Calculated properties

| Crystal | Space group | System | Functional | Result |
|---|---|---|---|---|
| rhombohedral Sb3InTe6 | R-3m | R-3m order with 17% unlike pairs | r²SCAN+D3(BJ) | heat of formation -0.20 eV per atom |
| orthorhombic V4CuNi3 | Fmm2 | +1.5% biaxial strain in the (001) plane | PET-OMAD-S (machine-learned potential) | strain energy 5.625 meV atom⁻¹; avg. in-plane stress (+ = tension) 5.139 GPa |